Simulation summary

When He trapped at a vacancy of Ni in trinickel aluminide (Ni$_3$Al) [No. 221] (4 Al and 8 Ni around He, counting the energy to form the vacancy, He dissolved from its own gas, removed Ni placed in a pure Ni reservoir) is calculated with PBEsol on rescaled r2SCAN geometries (remark: not checked against measurements; run without spin, though r2SCAN would give the crystal moments), the solution energy (without zero-point energy) is 3.66 eV and the solution energy (with zero-point energy from r2SCAN) is 3.74 eV.
We ran r2SCAN+rVV10 on the etch step (*O)SiCl3 + HCl(g) + H2O(g) → *OH + H2O(g) + SiCl4(g) (HCl breaking the last Si-O back bond, with H2O as the proton's relay; once the site has reacted with 2 HCl) on α-cristobalite SiO$_2$(101) surface with 4.9 single silanols/nm² (computational cell spanning 1.63 nm² in the surface plane) and found that its change in the cell's outward dipole (after the step, with any gaseous product gone, from the surface before the step) is 0.20 e Å.
When H trapped at a vacancy in tantalum (Ta) [No. 136] (lowest-energy Ta site, H coordinated by 4 Ta) is calculated with DFT-r2SCAN (remark: rough, from a coarse k-mesh), the relaxation volume is -8.3 Å³.
When adsorbed atomic H on the (111) surface of Ir [Fm-3m] (unreconstructed, with the B step (close-packed, with a triangular microfacet), on the vicinal (332) surface with terraces 12.5 Å wide, one H per 8.1 Å of step, with H in the terrace's middle, in an fcc hollow, bonded to 3 Ir of the terrace) is calculated with DFT-PBEsol (remark: converged only to about 0.04 eV), the change in the work function from the clean surface's is -0.03 eV.
When an In atom (with a share of the trapped electrons; neighbours O at 2.16, 2.17, 2.22 and 2.34 Å; nearest metal Zn at 2.80 Å; 1.85 Å from the defect) at an O vacancy holding one H (charge -1; as H on metal; the missing O was bonded to 2 In and 2 Zn; nearest metals In at 1.9 Å, Zn at 2.1 Å, Zn at 2.1 Å, In at 2.2 Å and Zn at 3.5 Å) in amorphous In-Zn-O with In:Zn = 1:2 is calculated with HSE06 on r2SCAN geometries (remark: such values missed their lab check, which had only other elements; a learned potential made the glass; it may ionize in a larger cell; metals trap two of the electrons, and in HSE06 such forms are almost never as stable as charge +1), the quadrupole coupling C_Q of ¹¹⁵In is 193 MHz and the field-gradient asymmetry η is 0.64.
When the band of the N-H stretch of weakly hydrogen-bonded NH bonded to two Si (3 modes per cell) at the reacting site before the step N-H* + HfI4 → N-HfI3* + HI on (0001) face of beta-Si$_3$N$_4$ carrying 6.0 NH$_2$ sites and 6.0 NH sites per nm² (cell covering 1.5 square nanometres) is calculated with DFT-PBEsol, the mean length of the stretching bonds is 1.040 Å.
We ran DFT-HSE06 on tantalum incorporated on the aluminum sublattice in wurtzite aluminum nitride [No. 186] (spin magnetic moments of 0 and 1 μB in charge states +2 and +1, respectively) (remark: such values missed their lab check) and found that its relaxation energy (charge +2, from the geometry of charge +1) is 0.86 eV, its Huang Rhys factor (charge +2, from the geometry of charge +1) is 19, its effective phonon energy (charge +2, along the +2/+1 configuration coordinate) is 38 meV, its relaxation energy (charge +1, from the geometry of charge +2) is 0.81 eV, its Huang Rhys factor (charge +1, from the geometry of charge +2) is 19 and its effective phonon energy (charge +1, along the +2/+1 configuration coordinate) is 35 meV.
We ran DD-r2SCAN + one-dimensional multiphonon theory with HSE06 coupling on technetium incorporated on the aluminum sublattice in α-aluminum oxide [No. 167] (spin magnetic moments of 1 and 0 μB in charge states -1 and -2, respectively) (remark: a lower electronic state was found; such values missed their lab check badly, and real capture can be far faster) and found that its direct multiphonon capture cross-section at 300 K (electron capture at charge -1) is 1.6e-19 cm².
When an O atom (bonded to 1 In, 1 Ga and 1 Zn; 2.57 Å from the defect) at an O vacancy holding one H (charge -1; as H on metal; the missing O was bonded to 1 In and 2 Ga; nearest metals Ga at 1.8 Å, In at 2.4 Å, Ga at 2.8 Å, In at 3.4 Å and Ga at 3.5 Å) in amorphous In-Ga-Zn-O (In:Ga:Zn = 3:2:1) is calculated with DFT-r2SCAN (remark: not checked against measurements; a learned potential made the glass; it may ionize in a larger cell; metals trap two of the electrons, and in HSE06 such forms are almost never as stable as charge +1; without the cell's charged background, about 0.2 eV higher per unit of positive charge; with the core hole its sign may differ), the initial-state O 1s binding-energy shift (relative to its element's mean in the defect-free film) is -0.17 eV and the initial-state O 1s binding-energy shift (relative to the same atom without the defect) is 0.28 eV.
When the gas-phase ion-pair formation e⁻ + Se(OH)(OtBu) → Se(OtBu)⁺ + OH⁻ + e⁻ is calculated with r2SCAN-D4//ωB97X-D3(BJ) (remark: not checked against measurements), the thermochemical threshold energy at 0 K is 9.22 eV.
We ran DFT-HSE06 on nitrogen incorporated on the oxygen sublattice neighboring nitrogen incorporated on the oxygen sublattice in m-zirconium dioxide (charge +2, spin 1, on the O site with 3 Zr at a mean 2.09 Å and the O site with 3 Zr at a mean 2.09 Å, about C1 symmetry, nucleus: Zr with 6 O at 2.07 to 2.26 Å and 1 N at 2.28 Å, 2.28 Å from the atom with the most spin) (remark: the ground state is unsure) and found that its net f spin on the atom (in its PAW sphere) is 0.001 electrons.
We ran DFT-HSE06 on sulfur incorporated on the oxygen sublattice in ordered Hf$_{0.5}$Zr$_{0.5}$O$_2$ [No. 7] (O site, 2 Hf + 2 Zr neighbours at a mean 2.19 Å, net moment 0 μB at charge +6 and 1 μB at charge +5) (remark: it has rearranged away from the named sites; one charge is never the lowest (negative U); an unsure charge correction; the carrier changes its orbital on the way; a lower structure may be missing; the host also self-traps holes; such barriers missed their lab check, and real ones can be far lower) and found that its classical capture barrier from the configuration-coordinate curves (hole capture at charge +5) is 0.05 eV and its Marcus capture barrier (hole capture at charge +5) is 0.13 eV.
When the In-As bond-breaking step in wet etching of InAs (modeled by the In(OH)$_2$(H$_2$O)-AsH$_2$ cluster) by liquid water (hydrolysis in pure H₂O, 3 explicit waters in addition to the reactants) is calculated with LC-ωPBE-D3(BJ)/SMD//B3LYP-D4 (remark: this method missed its lab check; includes the metal's uptake of water; the metal may hold too few waters), the Gibbs energy of the reactant complex relative to the separated reactants (25 °C) is -6.3 kJ/mol, the Gibbs energy of the second transition state relative to the separated reactants (In-As breaks, 25 °C) is 40.4 kJ/mol and the Gibbs energy of the product complex relative to the separated reactants (25 °C) is 32.3 kJ/mol.
We ran DD-PBE0 on r2SCAN geometries on an interstitial gallium impurity in amorphous hydrogenated silicon-rich nitride (SiN:H, 13% H) (charge state +3, E$_F$ at midgap, averaged over the lowest-energy site of each cell) (remark: not checked against measurements; the glass is a bond-switching model) and found that its solution energy (against a free Ga atom) is 2.27 eV.
When wurtzite ZnS with Mg on 50% of the cation sites (stress-free, one quasi-random Zn24Mg24S48 cell, uniform polarization reversal through the layered hexagonal structure) is calculated with DFT-PBEsol (remark: not checked against measurements), the switching barrier is 180.2 meV per formula unit and the energy of the reversed state relative to the start, with the dopants left in place is 0.1 meV per formula unit.
We ran rev-vdW-DF2 on the reaction Rh(EtCp)(CO)2* → Rh(CO)2* + (EtCp)* on Rh(111) precovered with 10.2 H per nm² (1.57 nm² of surface per periodic cell) (remark: DFT didn't follow the whole path) and found that its Rh-C distance in the transition state (breaking bond) is 2.23 Å, its magnitude of the transition state's imaginary frequency (rigid slab) is 19 cm-1, its net Bader charge on the adsorbate in the transition state is -0.09 e and its zero-point correction to the forward barrier is -0.07 eV.
We ran PBE0-D3(BJ)//ωB97X-D3(BJ) on the gas-phase formation of ZnClI and SiH$_2$ClI from ZnCl$_2$ and SiH$_2$I$_2$ via ligand exchange (remark: not checked against measurements) and found that its activation enthalpy at 298 K (from separated reactants, singlet path) is 25.9 kJ/mol.
When cleavage on the (100) plane of aluminum antimonide (AlSb) [No. 216] (cleaved between atomic layers 1.54 Å apart, one surface Al-terminated and the other Sb-terminated) is calculated with DFT-r2SCAN, the traction (at a rigid opening of 1.4 Å) is 13.0 GPa, the traction (at a rigid opening of 1.9 Å) is 6.80 GPa, the traction (at a rigid opening of 2.6 Å) is 2.51 GPa and the traction (at a rigid opening of 3.6 Å) is 0.71 GPa.
When chlorine diffusing interstitially in zinc-blende indium phosphide [No. 216] (path: the lowest for long-range travel, charge -1) is calculated with DFT-r2SCAN (remark: this method missed its lab check), the migration volume (positive if pressure raises the barrier) is 3.1 Å³, the slope of the migration barrier with tensile biaxial strain in the (001) plane (minimum over orientations) is -31 meV/%, the slope of the migration barrier with tensile biaxial strain in the (001) plane (maximum over orientations) is -3 meV/%, the slope of the migration barrier with tensile strain under uniaxial stress along [110] (minimum over orientations) is -40 meV/% and the slope of the migration barrier with tensile strain under uniaxial stress along [110] (maximum over orientations) is 31 meV/%.
We ran rev-vdW-DF2 on the bond-breaking step CH$_3$OH* → CH$_2$OH* + H* on oxygen-precovered molybdenum (110), 8.0 O nm⁻² (1.12 nm² of surface per periodic cell) and found that its C-H distance in the transition state (breaking bond) is 1.52 Å, its magnitude of the transition state's imaginary frequency (rigid slab) is 1013 cm-1, its net Bader charge on the adsorbate in the transition state is -0.30 e and its zero-point correction to the forward barrier is -0.17 eV.
We ran r2SCAN on HSE06 geometries on a substitutional platinum dopant neighboring a substitutional zinc dopant in diamond cubic silicon [No. 227] (charge -1, spin 1/2, about Cs symmetry, nucleus: Si with 1 Pt at 2.34 Å and 3 Si at 2.35 to 2.36 Å, 2.34 Å from the atom with the most spin) (remark: sensitive to the k-mesh; rough, as it's sensitive to the k-mesh; the isotropic part lacks core polarization) and found that its isotropic ²⁹Si hyperfine coupling a is -86.0 MHz and its axial ²⁹Si hyperfine coupling b (A∥ = a + 2b) is -20.5 MHz.
We ran PBEsol on rescaled r2SCAN geometries on an additional N atom in a-Ta$_{50}$Si$_{20}$N$_{30}$ (single cell, most stable site, neighbours Ta 2.08, 2.09, 2.12, 2.14, 2.15 Å, no ZPE) (remark: not checked against measurements; a learned potential made the glass) and found that its solution energy at the most stable site (per atom, from N2 gas) is -1.81 eV.
When germanium incorporated on the yttrium sublattice neighboring zirconium incorporated on the yttrium sublattice in bixbyite yttria (charge -2, on the Y site with 6 O at 2.25 to 2.33 Å and the Y site with 6 O at 2.28 Å, atom: O with 1 Zr at 1.97 Å and 2 Y at 2.21 to 2.32 Å, 2.0 Å from the defect) is calculated with r2SCAN ΔSCF (remark: such values missed their lab check), the core-level O 1s binding-energy shift (relative to the perfect crystal) is -0.95 eV, the initial-state part of the O 1s shift (relative to the perfect crystal) is -0.75 eV and the final-state (screening) part of the O 1s shift (relative to the perfect crystal) is -0.20 eV.
We ran rev-vdW-DF2 on the reaction Ni(CH2CHCH2)2(g) + 4 chd(g) → Ni(s) + 4 C6H6(g) + 3 C2H4(g) + 3 H2(g) (chd: 1,3-cyclohexadiene) (remark: this method missed its lab check, putting depositions too far uphill) and found that its electronic reaction energy is -1.00 eV, its reaction free energy with each gas at 1 bar (200 °C) is -4.74 eV, its reaction free energy with each gas at 1 bar (300 °C) is -5.37 eV and its reaction free energy with each gas at 1 bar (400 °C) is -6.01 eV.
We ran r2SCAN on HSE06 geometries on fluorine incorporated on the nitrogen sublattice neighboring manganese incorporated on the gallium sublattice in hexagonal gallium nitride (charge -1, spin 5/2, about C1 symmetry, nucleus: Mn with 3 N at 2.04 to 2.09 Å and 1 F at 2.09 Å, part of the defect and with the most spin) (remark: not checked against measurements) and found that its quadrupole coupling eQVzz/h of ⁵⁵Mn is 63.8 MHz.
When Zr(CH3)F3 adsorbed on Al-terminated D023-ZrAl3(110) is calculated with rev-vdW-DF2, the shortest bond from adsorbate Zr to surface Zr is 2.90 Å, the shortest bond from adsorbate Zr to surface Al is 2.92 Å, the shortest bond from adsorbate C to surface Al is 2.19 Å, the shortest bond from adsorbate F to surface Al is 1.89 Å, the Zr-C bond length within the adsorbate is 2.39 Å and the longest C-H bond length within the adsorbate is 1.11 Å.
When an adlayer of vtms on Al/Cu-terminated θ-CuAl2(101) (1.88 nm² cell, vtms: vinyltrimethylsilane, SiC5H12) is calculated with RPBE//rev-vdW-DF2 (remark: not checked against measurements), the mean adsorption energy per adsorbate (negative if bound) (0.5 per nm²) is 0.15 eV, the mean adsorption energy per adsorbate (negative if bound) (1.1 per nm²) is 0.29 eV, the mean adsorption energy per adsorbate (negative if bound) (1.6 per nm²) is 0.29 eV, the mean adsorption energy per adsorbate (negative if bound) (2.1 per nm²) is 0.31 eV and the mean adsorption energy per adsorbate (negative if bound) (2.7 per nm²) is 0.59 eV.
We ran optB86b-vdW on r2SCAN geometries on vacancy-mediated migration of calcium in niobium nitride (NbN) [No. 187] (occupying the Nb lattice site, associated with a missing Nb atom) (remark: the same calculation in r2SCAN missed its lab check; a structure wasn't relaxed in its final electronic state) and found that its activation energy of diffusion at a fixed vacancy concentration is 2.36 eV.
When lanthanum incorporated on the hafnium sublattice neighboring a copper interstitial defect in monoclinic hafnia (charge +2, atom: O with 1 Cu at 1.80 Å, 2 Hf at 2.18 to 2.25 Å and 1 La at 2.46 Å, 1.8 Å from the defect) is calculated with PBEsol ΔSCF on r2SCAN geometries (remark: such values missed their lab check; less sure, as charge may have moved towards the hole), the core-level O 1s binding-energy shift (relative to the same site in the perfect crystal) is 0.96 eV and the core-level O 1s binding-energy shift (relative to the mean over O's sites in the perfect crystal) is 0.73 eV.
When interstitial Ru in amorphous Ge$_2$As$_3$Se$_5$ (charge 0 e, most stable site in each amorphous cell, cell-averaged) is calculated with HSE06 on r2SCAN geometries (remark: not checked against measurements; a learned potential made the glass; the guest binds to a flaw of the glass in some cells; the glass settled further in some cells), the solution energy (against a free Ru atom) is -5.70 eV.
When an In atom (bonded to 6 O; 2.79 Å from the defect) at interstitial H (charge -1; as a hydroxyl; nearest metals Ga at 2.3 Å, In at 2.6 Å, In at 2.8 Å, In at 2.8 Å and Ga at 3.0 Å) in amorphous In-Ga-Zn oxide (In:Ga:Zn = 3:1:2) is calculated with DFT-r2SCAN (remark: not checked against measurements; a learned potential made the glass; it may ionize in a larger cell; metals trap two of the electrons, and in HSE06 such forms are almost never as stable as charge +1; without the cell's charged background, about 0.2 eV higher per unit of positive charge; with the core hole its sign may differ), the initial-state In 1s binding-energy shift (relative to its element's mean in the defect-free film) is 0.34 eV and the initial-state In 1s binding-energy shift (relative to the same atom without the defect) is 0.28 eV.
We ran DFT (LDA) on h-BN-like ZnO with 8.33% Ca substitution on the cation sublattice, layers constrained to be planar (in-plane lattice fixed to that of wurtzite (0001) at 0% biaxial strain, one Zn$_{44}$Ca$_4$O$_{48}$ special quasirandom structure) (remark: not checked against measurements) and found that its lattice constant a is 3.231 Å and its lattice constant c is 4.844 Å.